DFT results

Task: estimate the PBEsol on rescaled r2SCAN geometries result for cleavage along the (11-20) plane of intermetallic Ni2Al3 [P-3m1, No. 164] (D513 structure, cut between atomic planes 2.00 Å apart, with Ni and Al outermost on both sides) (remark: not checked against measurements).
Answer: relaxed work of separation (both faces together, in the 1×1 cell) 3.79 J/m², rigid work of separation (both faces together, unrelaxed) 3.86 J/m² and peak traction (in rigid separation, estimated at r2SCAN's peak opening) 25.5 GPa

Q: What does PBEsol on rescaled r2SCAN geometries give for cleavage along the (0001) plane of Mg [P6_3/mmc, No. 194] (cut between atomic planes 2.57 Å apart) (remark: not checked against measurements)?
A: The relaxed work of separation (both faces together, in the 1×1 cell) is 1.229 J/m², the rigid work of separation (both faces together, unrelaxed) is 1.232 J/m² and the peak traction (in rigid separation, estimated at r2SCAN's peak opening) is 6.96 GPa.